Simulation summary

Within DFT (r2SCAN), Ga vacancy near the pseudomorphic Al0.5Ga0.5N/GaN(0001) interface (1.6 Å inside GaN from its N-polar (000-1) interface with Al0.5Ga0.5N (interface 2), bonded to 4 N) (remark: one site in one model; a metastable level in HSE06; the defect moves or rebonds away from this site; not converged with the cell's size; the same calculation in HSE06 missed its lab check) is found to have a Fermi level position above the GaN VBM where the stable charge state changes between +3 and +2 of 0.43 eV.
Within DFT (r2SCAN), an N vacancy near the interface of Si3N4 on polar GaN surfaces (distance from interface 1 1.4 Å, within GaN, (0001) Ga-face in contact with Si3N4) (remark: one site in one model; the same calculation in HSE06 missed its lab check) is found to have a Fermi level position above the GaN VBM where the stable charge state changes between +1 and 0 of 2.36 eV.